First-principles data

With optPBE-vdW, we obtain for NbTi3Se6Te2 (P3m1) a N(E) within ~0.4 eV of EF of 0.651 states/eV per atom.

With MVS, we obtain for Al1 Ga1 Ge2 Mn2 (Imma) (no spin) a N(E) within ~0.4 eV of EF of 0.958 states/eV per atom.

Calculations on Sc8C2N2Se3S (C2/m) (-4.5% biaxial strain in the (001) plane, other dimensions held) with WC yield a N(E) within ~0.4 eV of EF of 0.251 states/eV per atom.

Calculations on Ga2BN2Sb (P3m1) (on the lattice of Al2BN2Sb) with optB88-vdW yield a N(E) within ~0.4 eV of EF of 0.107 states/eV per atom.

With DFT-PBEsol, we obtain for Pt6FeCo5 (Immm) (on the lattice of Mn6FeCo5) a N(E) within ~0.4 eV of EF of 1.599 states/eV per atom, a spin polarization P close to the Fermi level of -35.18 % and a largest local spin magnetic moment μ_spin of 2.443 μ_B.

With DFT (r2SCAN), we obtain for Al3 Au4 Ba3 Cd1 (Cm) a N(E) within ~0.4 eV of EF of 0.427 states/eV per atom.

Calculations on Ru1 S6 Sr3 (R-3c) with DFT (r2SCAN) yield a N(E) within ~0.4 eV of EF of 0.677 states/eV per atom.

With DFT-PBEsol, we obtain for Al2 Co6 Fe3 In1 (Immm) (-1.5% uniaxial strain along [100]) a N(E) within ~0.4 eV of EF of 0.507 states/eV per atom, a spin polarization P close to the Fermi level of -13.11 %, a largest local spin magnetic moment μ_spin of 2.780 μ_B, an energy difference ΔE with respect to the unstrained lattice of 2.169 meV per atom and a uniaxial stress σ (positive in tension) of -3.808 GPa.